Calculated properties

Crystal	Space group	System	Functional	Remark	Result
wurtzite GaN	P63mc	P on N's site next to S on N's site, charge +1, C1 symmetry, local vibrational mode: the 3rd highest of 3, mainly a stretch of Ga-P, in a phonon gap	RPBE at r2SCAN's lattice	its lab check passed, but had no case like this	harmonic vibrational wavenumber 467 cm⁻¹
fully passivated Ge(100)-2×1 with one SH on each dimer atom along one side of the row and one H on each along the other	-	loss peak (mostly the Ge-H stretch of GeH bonded to three Ge; the higher in wavenumber of 2 such) in the infrared difference spectrum (after less before, reacting groups only, field normal to the surface, 20 cm-1 line width) of the step S-H* + HfCl4 → S-HfCl3* + HCl, cell covering 1.3 square nanometres	r2SCAN+rVV10	the product may have lower forms	ω_harm 2079 cm⁻¹
Si₀.₂₅Ge₀.₇₅(001)-2×1 (clean)	-	band of the scissor of BH2 bonded to Si (one mode per cell) at the reacting site after the step BH3(g) → BH2* + H* (at the two atoms of one dimer (bare Si and bare Si)), cell covering 2.5 square nanometres	r2SCAN+rVV10	the product may have lower forms	ω_harm 1099 cm⁻¹; harmonic vibrational frequency upon H-to-D isotopic substitution 847 cm⁻¹
o-hafnium oxide	Pca2₁	interstitial H paired with a C-for-O substitution, charge +3, at a 3-fold site of O, C1 symmetry, local vibrational mode: the 2nd highest of 5, a bend or wag of H across its bond to C	PBEsol at r2SCAN's lattice	-	harmonic vibrational wavenumber 1289 cm⁻¹
alpha-cristobalite SiO₂ (101) surface carrying 4.9 × 10¹⁴ single silanols/cm²	-	band of the antisymmetric Mo-C stretch of C bonded to Mo and O (mixed with the skeletal bend at C bonded to Mo and O; skeletal bend at Mo bonded to five C and O; 3 modes per cell) at the reacting site after the step Mo(CO)6 → Mo(CO)5* + CO, cell covering 1.6 square nanometres	DFT (PBEsol)	such values missed their lab check in r2SCAN+rVV10; the product may have lower forms; less sure, as it couples to atoms that were held	intensity-weighted band center in the harmonic approximation 383 cm⁻¹
bare Ru(0001)	-	band of the rock of CH3 bonded to C (mixed with the twist of CH2 bonded to C and Zn; the highest in wavenumber of 4 such; one mode per cell) at the reacting site after the step ZnEt2 → ZnEt* + Et*, 1.0 nm² cell	rev-vdW-DF2	such values missed their lab check in r2SCAN+rVV10; the product may have lower forms	ω_harm 1200 cm⁻¹
bixbyite In2O3	Ia-3	N on O's site next to W on In's site, charge +2, C1 symmetry, local vibrational mode: the 3rd highest of 6, mostly of atoms other than the defect's N	DFT (r2SCAN)	its lab check passed, but had no case like this; may lie within the host's longitudinal optical band	harmonic vibrational wavenumber 649 cm⁻¹
bare molybdenum (110) substrate	-	band of the Si-Cl stretch of Cl bonded to Si (mixed with the symmetric Mo-Si stretch of Si bonded to Cl and three Mo; one mode per cell) at the reacting site after the step SiH2Cl2 → SiH2Cl* + Cl*, cell covering 1.1 square nanometres	DFT (PBEsol)	such values missed their lab check in r2SCAN+rVV10; the product may have lower forms	ω_harm 582 cm⁻¹